Cs2WBr6 in Fm-3m | r2SCAN | lattice constant a 10.77 Å | mass density 4.942 g cm⁻³ | mean nearest-neighbour (NN) spacing 2.819 Å | shortest interatomic distance 2.536 Å [lab value: a = 10.7 Å (cubic)]